Simulation summary

Compound, Symmetry, Case, Functional, Strain energy per atom [meV atom⁻¹], "Uniaxial stress (+ tensile, − compressive) [GPa]"
LiSbS2, "C2/c, no. 15", +1.6% uniaxial deformation along [010], r2SCAN+D3(BJ), 0.732, 0.717